We ran r2SCAN on an O atom (bonded to 3 Ga; 3.05 Å from the defect) (the lower in shift of 2 such) at an O vacancy (charge 0; the missing O was bonded to 3 Ga; nearest metals Ga at 1.5 Å, Ga at 1.6 Å, Ga at 2.3 Å, In at 3.1 Å and Ga at 3.4 Å) in a-InGaO (In:Ga = 1:5) (remark: not checked against measurements; a learned potential made the glass; with the core hole its sign may differ) and found that its initial-state O 1s binding-energy shift (relative to its element's mean in the defect-free film) is 0.33 eV and its initial-state O 1s binding-energy shift (relative to the same atom without the defect) is -0.18 eV.
We ran r2SCAN on an O atom (bonded to 3 In; 2.41 Å from the defect) at interstitial H (charge -1; as a hydroxyl; nearest metals In at 2.7 Å, In at 2.7 Å, In at 2.7 Å, In at 2.8 Å and In at 2.9 Å) in a-InGaO (In:Ga = 3:1) (remark: not checked against measurements; a learned potential made the glass; it may ionize in a larger cell; metals trap two of the electrons, and in HSE06 such forms are almost never as stable as charge +1; without the cell's charged background, about 0.2 eV higher per unit of positive charge; with the core hole its sign may differ) and found that its initial-state O 1s binding-energy shift (relative to its element's mean in the defect-free film) is -0.78 eV and its initial-state O 1s binding-energy shift (relative to the same atom without the defect) is -0.21 eV.
We ran r2SCAN on an O atom (bonded to 3 Ga; 3.49 Å from the defect) at an O vacancy (charge +2; the missing O was bonded to 3 Ga; nearest metals Ga at 2.5 Å, Ga at 2.6 Å, Ga at 2.8 Å, Zn at 3.5 Å and Ga at 3.6 Å) in a-In–Ga–Zn–O with cation ratio In:Ga:Zn = 1:2:1 (remark: not checked against measurements; a learned potential made the glass; includes a lasting rearrangement of the glass; without the cell's charged background, about 0.2 eV higher per unit of positive charge; with the core hole its sign may differ) and found that its initial-state O 1s binding-energy shift (relative to its element's mean in the defect-free film) is 0.39 eV and its initial-state O 1s binding-energy shift (relative to the same atom without the defect) is -0.01 eV.
We ran r2SCAN on an O atom (bonded to 4 In; 3.27 Å from the defect) at interstitial H (charge -1; as a hydroxyl; nearest metals In at 2.6 Å, In at 2.6 Å, In at 2.6 Å, In at 2.7 Å and In at 3.4 Å) in a-In–Ga–Zn–O with cation ratio In:Ga:Zn = 10:1:1 (remark: not checked against measurements; a learned potential made the glass; it may ionize in a larger cell; metals trap two of the electrons, and in HSE06 such forms are almost never as stable as charge +1; without the cell's charged background, about 0.2 eV higher per unit of positive charge; with the core hole its sign may differ) and found that its initial-state O 1s binding-energy shift (relative to its element's mean in the defect-free film) is 0.27 eV and its initial-state O 1s binding-energy shift (relative to the same atom without the defect) is 0.06 eV.